Simulation summary

CeMnRbS₃ in Cmcm; r2SCAN+rVV10; average electron effective mass: 4.70 m₀
Na2HfSeS2 in C2/m; r²SCAN; average electron effective mass: 1.00 m₀
CrO₄Sn in P2₁/c; r2SCAN+U; average electron effective mass: 2.00 m₀
AsHNaRb in P3m1; r2SCAN+rVV10; average electron effective mass: 0.26 m₀
Cs2BaCeO4 in P2/m; r²SCAN; average electron effective mass: 39.00 m₀
half-Heusler GeIrTa; r²SCAN; average electron effective mass: 0.30 m₀
BeH₆Na₄ in Cc; r²SCAN; average electron effective mass: 2.30 m₀
TlPbVO5 in C2/c; r²SCAN; average electron effective mass: 0.94 m₀
Na₂SiO₂(OH)₂·4H₂O in P1̄; r2SCAN+rVV10; average electron effective mass: 0.52 m₀
Zn4MnSe4S in Imm2; r²SCAN; average electron effective mass: 0.20 m₀
Br₆TiTl₂ in Fm3̄m; r2SCAN+rVV10; average electron effective mass: 1.70 m₀
Cs2ReI2Br4 in I4/mmm; r2SCAN+rVV10; average electron effective mass: 4.40 m₀